low quartz (SiO2), substitutional vanadium impurity at the silicon site, charge 0, spin 1/2, about C2 symmetry, nucleus: O with 1 Si at 1.61 Å and 1 V at 1.77 Å, 1.77 Å from the atom with the most spin, mean of 2 alike / HSE / net p spin on the atom (in its PAW sphere): 0.006 electrons
diamond cubic Si, substitutional germanium dopant, neutral, 1e20 defects/cm³ / PBEsol (partly with r2SCAN force constants) + T-matrix and Boltzmann transport (remark: the same calculation in r2SCAN missed its lab check) / mean phonon-defect scattering rate from the force-constant change alone (1 THz): 0.00032 ns⁻¹ / mean phonon-defect scattering rate from the force-constant change alone (1.5 THz): 0.0020 ns⁻¹ / mean phonon-defect scattering rate from the force-constant change alone (2 THz): 0.0086 ns⁻¹ / mean phonon-defect scattering rate from the force-constant change alone (3 THz): 0.28 ns⁻¹ / mean phonon-defect scattering rate from the force-constant change alone (4 THz): 2.8 ns⁻¹ / mean phonon-defect scattering rate from the force-constant change alone (6 THz): 2.2 ns⁻¹